## 4H-SiC (P63mc), started as P63mc
PBEsol results
energy relative to the R3m phase: -0.39 meV per atom